DFT results

Crystal & Space group & Method & Bulk modulus K [GPa] & expt. \\
\hline
face-centered cubic silver & - & DFT-r2SCAN & 104 & bulk modulus = 101 GPa \\
cubic RuCu & Pm-3m, cubic & DFT-PBEsol & 247 & - \\
orthorhombic Ta3NbC4 & Cmmm, orthorhombic & PET-OMat-S (machine-learned potential) & 310 & - \\
W3MoFe8 & P3m1 & SevenNet-0 (machine-learned potential) & 283 & - \\
hexagonal Sr6GaP5 & P6_3/mcm, hexagonal & PET-OMAD-S (machine-learned potential) & 36 & - \\
hexagonal HgZnSe2 & P6_3mc, hexagonal & Stillinger-Weber (force field) & 59 & - \\
rhombohedral Zr5C2N3 & R-3m, rhombohedral & PET-OMAD-S (machine-learned potential) & 230 & - \\
wurtzite indium nitride & P6_3mc, hexagonal & PBE+SOC & 110 & bulk modulus = 125 GPa (wurtzite, X-ray diffraction) \\
orthorhombic TiTaSiGe & Pmm2, orthorhombic & PET-OMat-S (machine-learned potential) & 142 & - \\
hexagonal In2GaAlO6 & P-6m2, hexagonal & SevenNet-l3i5 (machine-learned potential) & 171 & - \\
orthorhombic CoPd2Ni & Pmm2, orthorhombic & MACE-MPA-0 (machine-learned potential) & 182 & - \\
rhombohedral Al2PAs & R3m, rhombohedral & PBE+D4 & 80 & - \\